1. orthorhombic CrZn7Ir (space group Imm2, No. 44): SevenNet-0 (machine-learned potential) compression modulus 91 GPa
2. monoclinic zirconium trisulfide (space group P21/m, No. 11), aluminum substitutional on sulfur (AlS) (site 2 of 3), substituted fraction x = 1/36: HSE06+D3(BJ) (remark: doubtful: it includes the strain energy of another functional's geometry) substitutional energy 1.5 eV
3. tetragonal SmTiGe (space group I4/mmm, No. 139), (100) face, 4.0 Å thin film: PBEsol+DMFT largest local d moment surviving at long times in the paramagnet 0.597 μ_B, maximum instantaneous local moment of a d shell 1.729 μ_B, quasiparticle mass enhancement 1.351
4. LiCeCu2P2 (space group P-3m1): HSEsol calculated band gap E_g 0.0 eV
5. tetragonal Cu2Te2O5Cl2 (space group P-4, No. 81), bromine substitutional on chlorine (BrCl), substituted fraction x = 1/8: HSE06 (remark: not the ground state) substitutional energy 0.3 eV
6. tetragonal Ba2YO3F (space group P4/nmm, No. 129), (100) face, 4.3 Å thin film: HSE06 average nearest-neighbour interatomic distance 2.304 Å, film thickness measured between the outermost atomic centers 2.558 Å, shortest interatomic distance d_min 2.115 Å
7. monoclinic Ca4Au5Si3 (space group Cm, No. 8), neutral carbon interstitial (C_i), 36-site supercell: HLE17 DOS near E_F (about ±0.4 eV) 0.333 states/eV per atom
8. orthorhombic Sr2MgBi2 (space group Cmc21, No. 36), (110) face, 14.1 Å thin film: HSE06 ionization potential (IP) 3.2 eV
9. orthorhombic GaInAs2 (space group Pmc21, No. 26), (110) face, 3.6 Å thin film: r2SCAN calculated band gap E_g 1.9 eV [observed: Ga0.5In0.5As (alloy, F-43m): band gap 0.72 eV (polycrystal, 300 K, direct, n = 5e16 to 2.5e18 cm-3, photoconductivity)]
10. cubic MnRuCoGa (space group F-43m, No. 216), (110) face, 4.1 Å thin film: r2SCAN surface energy per unit area 1.8 J m-2
11. monoclinic SnGe12Si3 (space group Pm, No. 6), boron substitutional on germanium (BGe) (site 9 of 12), substituted fraction x = 1/24: PBEsol substitutional energy 0.8 eV
12. trigonal Hf2W10Mo9C21 (space group P3, No. 143), middle impurity pair: r²SCAN+SOC (remark: doubtful: it includes the strain energy of another functional's geometry) E_int of the pair (< 0 for attraction) 0.190 eV